First-principles data

Calculations on the hafnium zirconium nitride HfZrN2 (#123) with PBE yield a density of states within about 0.2 eV of the Fermi level of 0.320 states/eV per atom and a mean Fermi velocity of 9.808 10⁵ m/s.
With PET-OMat-S (machine-learned potential), we obtain for neutral arsenic on the antimony site (site 1 of 2) in As1 In3 Sb2 (#156) (24-atom supercell, referenced to the pure elements) a formation energy of -0.2 eV.